Relaxed structures from a DFT study of a free-standing (110) film of 6 cation layers cut from rutile (P42/mnm) TiO2; 2×1 cell, bare, doped with 1 N for O and 1 F for O per 38 Å² cell

They can include metastable forms, forms that only their symmetry keeps from distorting, and reference structures, such as a clean host or a free molecule. Many lattices were held, and may come from another functional. Learned potentials proposed many of the starting structures, and made any amorphous part.

A film (1 F, 1 N, 46 O and 24 Ti atoms), relaxed in r2SCAN+rVV10:
72
Lattice="5.9013 0 0 0 6.4826 0 0 0 32.9" pbc="T T F"
O 2.944 3.221 6.978
O 5.895 3.221 6.979
Ti 1.47 3.221 8.037
Ti 4.419 3.221 8.037
O 1.469 1.199 8.141
O 4.419 1.199 8.141
O 1.469 5.241 8.145
O 4.42 5.241 8.145
Ti 2.944 6.462 8.483
Ti 5.895 6.462 8.484
O 2.944 3.22 9.528
O 5.895 3.22 9.524
O 2.944 6.466 10.275
O 5.895 6.466 10.275
Ti 5.894 3.224 11.344
Ti 2.943 3.224 11.353
O 1.468 1.937 11.524
O 4.421 1.937 11.524
O 1.467 4.51 11.519
O 4.42 4.51 11.519
Ti 1.472 6.466 11.675
Ti 4.417 6.466 11.675
O 2.945 6.463 12.827
O 5.895 6.463 12.83
O 2.943 3.229 13.521
O 5.893 3.229 13.517
Ti 1.446 3.226 14.713
Ti 4.415 3.225 14.7
O 1.468 1.245 14.803
O 4.421 1.246 14.804
O 1.469 5.21 14.811
O 4.421 5.209 14.811
Ti 5.888 6.468 14.919
Ti 2.938 6.468 14.953
O 2.945 3.227 16.061
O 5.899 3.228 16.07
O 2.945 6.481 16.814
O 5.896 6.48 16.813
Ti 2.946 3.235 17.922
Ti 5.897 3.238 18
O 4.416 4.513 18.049
O 1.476 1.965 18.06
O 4.416 1.965 18.059
O 1.475 4.513 18.05
Ti 1.447 6.477 18.146
Ti 4.44 6.477 18.143
O 5.895 6.481 19.345
O 2.945 6.48 19.366
O 2.946 3.254 20.017
O 5.896 3.253 20.023
Ti 1.515 3.251 21.24
Ti 4.382 3.252 21.233
Ti 2.948 0.003 21.325
O 1.47 1.272 21.336
O 4.42 1.272 21.336
O 1.469 5.236 21.344
O 4.422 5.236 21.344
Ti 5.898 0.019 21.51
N 2.947 3.256 22.596
O 5.896 3.254 22.605
O 2.946 0.021 23.373
O 5.896 0.022 23.366
Ti 2.946 3.262 24.378
Ti 5.896 3.262 24.385
Ti 1.552 0.022 24.7
Ti 4.34 0.022 24.7
O 1.441 4.513 24.747
O 4.45 4.513 24.748
O 1.442 2.013 24.752
O 4.45 2.013 24.752
O 2.946 0.02 25.856
F 5.897 0.021 25.922

A film (1 F, 1 N, 46 O and 24 Ti atoms), relaxed in r2SCAN+rVV10:
72
Lattice="5.9013 0 0 0 6.4826 0 0 0 33" pbc="T T F"
O 2.947 3.23 6.985
O 5.898 3.229 6.986
Ti 1.472 3.228 8.045
Ti 4.421 3.228 8.045
O 1.471 1.207 8.144
O 4.423 1.207 8.144
O 1.471 5.249 8.151
O 4.423 5.249 8.15
Ti 2.947 6.47 8.487
Ti 5.898 6.47 8.482
O 2.948 3.228 9.535
O 5.898 3.228 9.532
O 2.948 6.476 10.276
O 5.898 6.477 10.276
Ti 2.948 3.237 11.362
Ti 5.899 3.237 11.353
O 1.472 1.948 11.529
O 4.424 1.948 11.529
O 1.471 4.521 11.522
O 4.423 4.521 11.522
Ti 1.467 6.479 11.673
Ti 4.429 6.479 11.674
O 2.948 6.475 12.829
O 5.899 6.475 12.826
O 2.948 3.243 13.526
O 5.899 3.243 13.519
Ti 1.469 3.242 14.711
Ti 4.441 3.242 14.719
O 1.475 1.26 14.802
O 4.42 1.26 14.801
O 1.476 5.225 14.809
O 4.42 5.225 14.809
Ti 2.948 0.003 14.891
Ti 5.899 0 14.96
O 2.947 3.242 16.069
O 5.896 3.243 16.07
O 2.947 0.011 16.807
O 5.897 0.011 16.811
Ti 2.946 3.255 17.935
Ti 5.896 3.255 18.016
Ti 1.511 0.015 18.128
Ti 4.379 0.015 18.132
O 1.473 1.977 18.06
O 4.42 1.977 18.061
O 1.473 4.528 18.053
O 4.419 4.527 18.054
O 2.946 0.01 19.337
O 5.897 0.01 19.358
O 2.946 3.259 20.025
O 5.897 3.258 20.024
Ti 5.897 0.017 21.238
Ti 1.514 3.259 21.256
Ti 4.378 3.26 21.256
O 1.46 1.269 21.367
O 4.432 1.269 21.367
O 1.46 5.247 21.371
O 4.433 5.247 21.37
Ti 2.947 0.018 21.622
N 2.947 3.257 22.594
O 5.897 3.257 22.609
O 2.947 0.019 23.441
F 5.897 0.02 23.368
Ti 2.947 3.26 24.383
Ti 5.898 3.26 24.397
O 1.448 2.013 24.753
O 4.446 2.013 24.754
O 1.447 4.507 24.751
O 4.446 4.508 24.751
Ti 1.505 0.019 24.933
Ti 4.389 0.019 24.933
O 5.898 0.018 25.932
O 2.947 0.018 26.015

A film (1 F, 1 N, 46 O and 24 Ti atoms), relaxed in r2SCAN+rVV10:
72
Lattice="5.9013 0 0 0 6.4826 0 0 0 33" pbc="T T F"
O 0 3.273 6.985
O 2.951 3.273 6.986
Ti 1.474 3.273 8.045
Ti 4.427 3.273 8.045
O 1.474 1.251 8.145
O 4.426 1.251 8.145
O 1.475 5.294 8.148
O 4.426 5.294 8.148
Ti 0 0.032 8.482
Ti 2.95 0.032 8.485
O 0 3.273 9.536
O 2.95 3.272 9.531
O 0 0.034 10.275
O 2.95 0.034 10.275
Ti 0 3.276 11.364
Ti 2.951 3.275 11.352
O 1.476 1.988 11.526
O 4.425 1.988 11.526
O 1.476 4.562 11.524
O 4.424 4.562 11.524
Ti 1.47 0.035 11.671
Ti 4.432 0.035 11.671
O 0 0.033 12.823
O 2.951 0.033 12.828
O 0 3.276 13.524
O 2.95 3.275 13.518
Ti 1.488 3.273 14.714
Ti 4.416 3.273 14.713
O 1.477 1.292 14.803
O 4.423 1.292 14.803
O 1.478 5.258 14.805
O 4.423 5.258 14.805
Ti 2.952 0.031 14.89
Ti 0.002 0.034 14.955
O 0 3.275 16.063
O 2.95 3.275 16.071
O 0 0.037 16.808
O 2.951 0.038 16.805
Ti 5.9 3.28 17.927
Ti 2.949 3.28 18.022
Ti 1.516 0.04 18.127
Ti 4.386 0.04 18.127
O 1.469 2.003 18.056
O 4.433 2.003 18.055
O 1.469 4.554 18.053
O 4.432 4.554 18.053
O 2.951 0.037 19.331
O 0 0.037 19.361
O 0 3.279 20.02
O 2.951 3.279 20.021
Ti 0 0.039 21.239
Ti 1.429 3.28 21.255
Ti 4.471 3.279 21.252
O 1.475 1.29 21.365
O 4.427 1.29 21.365
O 1.476 5.267 21.366
O 4.428 5.267 21.366
Ti 2.951 0.036 21.609
N 0 3.278 22.59
O 2.952 3.279 22.607
F 0.001 0.038 23.361
O 2.952 0.037 23.435
Ti 0.001 3.278 24.385
Ti 2.952 3.278 24.392
O 1.496 2.033 24.751
O 4.409 2.033 24.751
O 1.495 4.524 24.75
O 4.409 4.524 24.751
Ti 1.519 0.037 24.925
Ti 4.385 0.037 24.925
O 0.001 0.037 25.914
O 2.952 0.037 26.015

A film (1 F, 1 N, 46 O and 24 Ti atoms), relaxed in r2SCAN+rVV10:
72
Lattice="5.9013 0 0 0 6.4826 0 0 0 32.9" pbc="T T F"
O 2.944 3.223 6.979
O 5.895 3.223 6.979
Ti 1.469 3.223 8.037
Ti 4.419 3.223 8.037
O 1.469 1.203 8.156
O 4.42 1.203 8.157
O 1.469 5.243 8.158
O 4.42 5.243 8.158
Ti 2.944 6.465 8.5
Ti 5.894 6.465 8.5
O 2.945 3.222 9.527
O 5.895 3.222 9.527
O 2.944 6.466 10.289
O 5.895 6.466 10.289
Ti 2.945 3.224 11.344
Ti 5.895 3.224 11.344
O 1.469 1.939 11.531
O 4.42 1.939 11.532
O 1.469 4.507 11.528
O 4.419 4.507 11.528
Ti 1.469 6.465 11.696
Ti 4.419 6.465 11.697
O 2.944 6.462 12.844
O 5.895 6.462 12.844
O 2.944 3.228 13.526
O 5.896 3.228 13.526
Ti 1.47 3.223 14.696
Ti 4.421 3.224 14.696
O 1.469 1.248 14.82
O 4.419 1.247 14.818
O 1.469 5.202 14.834
O 4.42 5.202 14.832
Ti 2.945 6.467 14.981
Ti 5.895 6.467 14.981
O 2.945 3.219 16.071
O 5.894 3.219 16.071
O 2.947 0.004 16.839
O 5.893 0.004 16.839
Ti 2.945 3.238 17.928
Ti 5.895 3.238 17.928
O 1.469 1.97 18.093
O 4.42 1.971 18.103
O 1.469 4.506 18.053
O 4.419 4.506 18.058
Ti 1.468 6.478 18.201
Ti 4.419 6.476 18.219
O 2.941 6.458 19.39
O 5.898 6.458 19.39
O 0.005 3.302 20.045
O 2.935 3.302 20.044
Ti 4.421 3.066 21.208
Ti 1.47 3.424 21.169
N 4.42 1.271 21.334
O 1.47 1.341 21.411
F 4.42 5.209 21.373
O 1.47 5.261 21.351
Ti 0.033 0.136 21.56
Ti 2.906 0.136 21.56
O 2.953 3.324 22.597
O 5.888 3.323 22.597
O 2.953 0.004 23.371
O 5.89 0.004 23.371
Ti 2.946 3.28 24.383
Ti 5.896 3.28 24.383
O 1.471 2.046 24.698
O 4.421 2.048 24.707
O 1.47 4.492 24.753
O 4.421 4.493 24.761
Ti 1.471 0.029 24.864
Ti 4.421 0.029 24.863
O 2.945 0.046 25.921
O 5.898 0.046 25.921

A film (1 F, 1 N, 46 O and 24 Ti atoms), relaxed in r2SCAN+rVV10:
72
Lattice="5.9013 0 0 0 6.4826 0 0 0 32.9" pbc="T T F"
O 2.939 3.234 6.979
O 5.889 3.234 6.979
Ti 1.463 3.233 8.038
Ti 4.414 3.233 8.038
O 1.463 1.214 8.156
O 4.414 1.214 8.156
O 1.463 5.253 8.157
O 4.414 5.253 8.156
Ti 2.938 6.475 8.498
Ti 5.889 6.475 8.498
O 2.939 3.234 9.528
O 5.889 3.234 9.528
O 2.939 6.476 10.287
O 5.888 6.475 10.287
Ti 2.939 3.233 11.344
Ti 5.89 3.233 11.344
O 1.464 1.95 11.529
O 4.414 1.95 11.53
O 1.463 4.518 11.529
O 4.414 4.518 11.53
Ti 1.462 6.474 11.695
Ti 4.413 6.474 11.696
O 2.937 6.475 12.842
O 5.889 6.475 12.842
O 2.936 3.235 13.525
O 5.89 3.235 13.525
Ti 1.462 3.233 14.696
Ti 4.413 3.234 14.695
O 1.462 1.258 14.826
O 4.413 1.258 14.821
O 1.462 5.213 14.827
O 4.413 5.212 14.822
Ti 2.938 6.475 14.979
Ti 5.888 6.476 14.979
O 2.94 3.236 16.071
O 5.885 3.236 16.071
O 2.944 6.479 16.836
O 5.88 6.479 16.836
Ti 2.937 3.241 17.929
Ti 5.888 3.24 17.929
O 1.461 1.972 18.07
O 4.411 1.971 18.086
O 1.46 4.506 18.071
O 4.411 4.507 18.082
Ti 1.459 0.002 18.205
Ti 4.41 0 18.209
O 2.925 6.479 19.385
O 5.897 6.479 19.385
O 2.92 3.243 20.048
O 5.9 3.242 20.048
Ti 4.41 3.07 21.213
Ti 1.459 3.439 21.172
O 1.46 5.24 21.31
N 4.41 1.247 21.375
F 1.459 1.31 21.352
O 4.41 5.192 21.426
Ti 3.029 6.437 21.557
Ti 5.79 6.437 21.558
O 0.021 3.243 22.595
O 2.898 3.244 22.595
O 0.017 0.001 23.374
O 2.901 0.002 23.374
Ti 2.931 3.243 24.386
Ti 5.889 3.242 24.386
O 1.459 2.023 24.748
O 4.41 2.021 24.716
O 1.459 4.462 24.747
O 4.41 4.467 24.714
Ti 1.459 0.003 24.859
Ti 4.41 0.003 24.864
O 2.942 0.002 25.921
O 5.878 0.002 25.921

A film (1 F, 1 N, 46 O and 24 Ti atoms), relaxed in r2SCAN+rVV10:
72
Lattice="5.9013 0 0 0 6.4826 0 0 0 33" pbc="T T F"
O 2.948 3.214 6.987
O 5.899 3.214 6.987
Ti 1.473 3.215 8.046
Ti 4.424 3.215 8.046
O 1.471 1.194 8.156
O 4.424 1.194 8.156
O 1.472 5.235 8.155
O 4.425 5.235 8.155
Ti 2.948 6.456 8.499
Ti 5.899 6.456 8.491
O 2.948 3.215 9.535
O 5.898 3.215 9.536
O 2.948 6.455 10.285
O 5.899 6.455 10.285
Ti 2.948 3.216 11.355
Ti 5.898 3.216 11.356
O 1.473 1.929 11.534
O 4.423 1.929 11.534
O 1.473 4.498 11.535
O 4.422 4.498 11.534
Ti 1.46 6.458 11.689
Ti 4.435 6.458 11.689
O 2.948 6.454 12.845
O 5.898 6.455 12.831
O 2.947 3.211 13.536
O 5.898 3.211 13.533
Ti 1.47 3.209 14.712
Ti 4.424 3.209 14.712
O 1.482 1.233 14.829
O 4.412 1.233 14.828
O 1.483 5.189 14.828
O 4.412 5.188 14.828
Ti 2.947 6.449 14.886
Ti 5.898 6.452 15.051
O 2.947 3.211 16.094
O 5.898 3.211 16.075
O 2.947 6.452 16.843
O 5.898 6.452 16.837
Ti 5.897 3.21 17.945
Ti 2.947 3.211 17.955
O 1.46 1.951 18.104
O 4.435 1.951 18.104
O 1.459 4.47 18.103
O 4.434 4.47 18.104
Ti 1.586 6.452 18.182
Ti 4.308 6.452 18.182
N 2.947 6.452 19.401
F 5.898 6.451 19.456
O 2.947 3.212 20.107
O 5.897 3.212 20.108
Ti 1.47 3.212 21.256
Ti 4.424 3.212 21.256
O 1.453 1.253 21.438
O 4.44 1.253 21.438
O 1.454 5.171 21.438
O 4.441 5.171 21.438
Ti 2.947 6.453 21.576
Ti 5.897 6.453 21.702
O 2.947 3.212 22.665
O 5.898 3.212 22.674
O 2.947 6.453 23.439
O 5.898 6.453 23.474
Ti 2.947 3.213 24.455
Ti 5.897 3.213 24.463
O 1.472 1.991 24.807
O 4.421 1.991 24.807
O 1.472 4.434 24.808
O 4.421 4.434 24.808
Ti 1.483 6.454 24.944
Ti 4.41 6.454 24.944
O 2.947 6.454 26.013
O 5.897 6.454 25.993

A film (1 F, 1 N, 46 O and 24 Ti atoms), relaxed in r2SCAN+rVV10:
72
Lattice="5.9013 0 0 0 6.4826 0 0 0 32.9" pbc="T T F"
O 0.005 3.234 6.981
O 2.956 3.234 6.981
Ti 1.48 3.232 8.04
Ti 4.431 3.232 8.04
O 1.481 1.212 8.155
O 4.432 1.212 8.158
O 1.481 5.252 8.162
O 4.432 5.252 8.164
Ti 0.006 6.474 8.502
Ti 2.956 6.474 8.502
O 0.007 3.23 9.529
O 2.955 3.23 9.529
O 0.009 6.481 10.291
O 2.954 6.481 10.291
Ti 0.006 3.237 11.346
Ti 2.957 3.237 11.346
O 1.482 1.953 11.54
O 4.432 1.952 11.533
O 1.481 4.522 11.528
O 4.432 4.522 11.52
Ti 1.482 6.479 11.702
Ti 4.433 6.478 11.693
O 0.002 6.473 12.847
O 2.961 6.473 12.847
O 2.966 3.256 13.521
O 5.898 3.256 13.521
Ti 1.482 3.256 14.711
Ti 4.432 3.257 14.681
O 1.481 1.269 14.794
O 4.432 1.273 14.828
O 1.482 5.23 14.833
O 4.432 5.228 14.859
Ti 0.008 0.019 14.98
Ti 2.955 0.019 14.98
O 0.036 3.232 16.064
O 2.928 3.231 16.064
O 0.04 0.048 16.843
O 2.925 0.049 16.843
Ti 3.057 3.324 17.924
Ti 5.809 3.325 17.924
N 4.433 4.537 18.047
F 1.483 1.932 18.104
O 4.434 2.005 18.058
O 1.483 4.484 18.12
Ti 4.433 0.029 18.219
Ti 1.483 6.338 18.207
O 0.02 0.039 19.384
O 2.946 0.039 19.384
O 0.023 3.189 20.051
O 2.943 3.189 20.051
Ti 1.483 3.215 21.211
Ti 4.434 3.22 21.192
O 4.434 5.173 21.339
O 1.483 1.26 21.403
O 4.434 1.263 21.384
O 1.484 5.176 21.353
Ti 0.008 6.462 21.554
Ti 2.957 6.462 21.554
O -0.001 3.229 22.607
O 2.967 3.23 22.607
O 0.004 6.439 23.371
O 2.962 6.439 23.371
Ti 0.007 3.213 24.397
Ti 2.96 3.213 24.397
O 1.484 1.987 24.726
O 4.434 1.987 24.732
O 1.484 4.43 24.746
O 4.434 4.429 24.753
Ti 1.483 6.451 24.86
Ti 4.433 6.451 24.861
O 0.009 6.456 25.919
O 2.957 6.456 25.919

A film (1 F, 1 N, 46 O and 24 Ti atoms), relaxed in r2SCAN+rVV10:
72
Lattice="5.9013 0 0 0 6.4826 0 0 0 33" pbc="T T F"
O 2.948 3.24 7.025
O 5.898 3.24 7.025
Ti 1.472 3.239 8.083
Ti 4.423 3.239 8.083
O 1.473 1.219 8.205
O 4.423 1.219 8.205
O 1.473 5.258 8.21
O 4.423 5.258 8.21
Ti 2.948 6.481 8.552
Ti 5.898 6.481 8.552
O 2.948 3.237 9.574
O 5.899 3.237 9.574
O 2.948 0.004 10.34
O 5.899 0.004 10.34
Ti 2.948 3.246 11.389
Ti 5.898 3.245 11.389
O 1.473 1.96 11.586
O 4.424 1.96 11.585
O 1.473 4.526 11.575
O 4.423 4.526 11.575
Ti 1.472 0.005 11.753
Ti 4.423 0.005 11.751
O 2.949 6.48 12.898
O 5.898 6.48 12.897
O 2.949 3.258 13.577
O 5.898 3.259 13.577
Ti 1.473 3.255 14.745
Ti 4.424 3.253 14.739
O 1.472 1.278 14.866
O 4.423 1.277 14.871
O 1.473 5.229 14.896
O 4.423 5.228 14.903
Ti 2.948 0.019 15.05
Ti 5.899 0.016 15.05
O 0.001 3.239 16.125
O 2.944 3.239 16.125
O 0.004 0.049 16.898
O 2.941 0.049 16.898
Ti 2.985 3.37 17.971
Ti 5.861 3.369 17.971
F 1.472 1.956 18.119
O 4.423 2.02 18.145
O 4.423 4.555 18.108
N 1.472 4.478 18.177
Ti 4.424 0.169 18.298
Ti 1.473 6.309 18.261
O 2.955 0.049 19.445
O 5.891 0.049 19.445
O 2.952 3.193 20.105
O 5.894 3.193 20.105
Ti 1.472 3.213 21.251
Ti 4.423 3.211 21.267
O 1.472 1.266 21.447
O 1.473 5.177 21.401
O 4.424 5.176 21.407
O 4.423 1.266 21.455
Ti 2.948 6.458 21.609
Ti 5.899 6.458 21.609
O 0.001 3.232 22.664
O 2.944 3.232 22.664
O 2.947 6.442 23.427
O 5.9 6.442 23.427
Ti 2.948 3.216 24.454
Ti 5.899 3.216 24.454
O 1.473 1.991 24.787
O 4.424 1.991 24.785
O 1.473 4.433 24.808
O 4.424 4.433 24.806
Ti 1.473 6.455 24.917
Ti 4.424 6.454 24.916
O 2.949 6.46 25.975
O 5.899 6.46 25.975

A film (1 F, 1 N, 46 O and 24 Ti atoms), relaxed in r2SCAN+rVV10:
72
Lattice="5.9013 0 0 0 6.4826 0 0 0 32.9" pbc="T T F"
O 0.021 3.224 6.978
O 2.97 3.224 6.978
Ti 1.495 3.224 8.038
Ti 4.445 3.223 8.037
O 1.496 1.203 8.156
O 4.447 1.203 8.15
O 1.496 5.244 8.159
O 4.447 5.244 8.154
Ti 0.02 6.465 8.496
Ti 2.972 6.465 8.496
O 0.018 3.223 9.526
O 2.975 3.223 9.526
O 0.014 6.469 10.286
O 2.98 6.47 10.286
Ti 0.022 3.218 11.345
Ti 2.971 3.219 11.345
O 1.498 1.943 11.52
O 4.448 1.94 11.535
O 1.497 4.512 11.517
O 4.448 4.515 11.531
Ti 1.498 6.458 11.685
Ti 4.448 6.455 11.696
O 0.035 6.471 12.843
O 2.96 6.471 12.844
O 0.035 3.234 13.51
O 2.962 3.234 13.511
Ti 1.499 3.043 14.668
Ti 4.45 3.387 14.688
O 1.498 1.223 14.763
F 1.499 5.176 14.809
N 4.449 5.25 14.827
O 4.449 1.279 14.862
Ti 3.074 0.036 14.977
Ti 5.826 0.037 14.977
O 0.053 3.231 16.052
O 2.944 3.232 16.053
O 0.053 0.001 16.83
O 2.945 0 16.83
Ti 0.027 3.238 17.908
Ti 2.973 3.237 17.908
O 1.499 1.977 18.084
O 4.45 1.972 18.055
O 1.499 4.502 18.079
O 4.45 4.504 18.052
Ti 1.501 6.479 18.192
Ti 4.452 6.477 18.222
O 0.016 6.479 19.376
O 2.983 6.48 19.376
O 0.02 3.242 20.052
O 2.979 3.242 20.052
Ti 1.499 3.241 21.195
Ti 4.45 3.241 21.203
O 1.499 1.284 21.365
O 4.45 1.284 21.372
O 1.5 5.199 21.368
O 4.45 5.199 21.374
Ti 0.024 0 21.558
Ti 2.974 0 21.558
O 0.027 3.241 22.608
O 2.972 3.241 22.608
O 0.025 0.002 23.374
O 2.974 0.002 23.374
Ti 0.025 3.243 24.397
Ti 2.975 3.243 24.397
O 1.5 2.022 24.742
O 4.451 2.022 24.74
O 1.5 4.465 24.741
O 4.451 4.465 24.739
Ti 1.5 0.002 24.864
Ti 4.45 0.002 24.863
O 0.024 0.002 25.922
O 2.976 0.002 25.922
